DFT results

When the oxidative addition Ni(CO)3(g) + HBr(g) → NiHBr(CO)3(g) is calculated with ωB97X-D3(BJ), the Hirshfeld charge of Ni in the first reactant is -0.04 e, the R_Br–H (reacting bond in reactant 2) is 1.42 Å, the MBO of the reacting Br–H bond in reactant 2 is 0.99 and the Hirshfeld charge of the bromine atom in the second reactant is -0.10 e.